YScInN3 in Imm2 | revPBE | theoretical minimum direct band gap: 1.588 eV
Ba2ZrTiO6 in Fm-3m, +0.5% biaxial strain in the (001) plane | B3LYP | theoretical minimum direct band gap: 4.194 eV
body-centered tetragonal ZnO, -0.5% biaxial strain in the (001) plane | revPBE | theoretical minimum direct band gap: 0.876 eV; vs experiment: unstrained ZnO (P63mc): band gap 3.37 eV (300 K)
ZrSiC2 in R3m, +3.6% biaxial strain in the (0001) plane, other dimensions held | DFT (PBEsol) | theoretical minimum direct band gap: 1.090 eV